DFT results

PET-MAD-S 1.6 (machine-learned potential) gives tetragonal ScInAl2N4 (P-4m2) (+1.2% isotropic strain within the (100) plane) a cell volume per atom of 13 Å^3/atom. r2SCAN+D3(BJ) predicts that Hf3TaSe6Te2 (P2/m) has an E_form of -1.2 eV/atom. GAM predicts that BaBi2S4 (R-3m) (on the lattice of SrBi2S4) has a calculated smallest valence-to-conduction band gap at the same k-point of 1.231 eV. r2SCAN+rVV10 predicts that orthorhombic Mg2PbSnTe4 (Pmm2) has an E_form of -0.7 eV/atom. r2SCAN gives WNbCu3Al3 (P4mm) a D_calc of 8.001 g/cm^3, an average distance from each atom to its closest neighbor of 2.614 Å, a unit-cell edge length a of 3.779 Å, a unit-cell edge length c of 7.971 Å and an average distance from the W site to its 12 nearest neighbors of 2.725 Å. AM05 gives tetragonal Zn2GeSiN4 (I-42m) (under uniaxial strain of -2% in the [001] direction) a cell volume per atom of 11 Å^3/atom. BEEF-vdW gives LiSbTe2 (P4mm) (remark: doubtful: the gap is so narrow that the bands may be inverted) a hole effective mass (harmonic mean over directions) of 0.265 m_0. r2SCAN predicts that cubic HgLaScCd (F-43m) has a cell volume per atom of 26 Å^3/atom.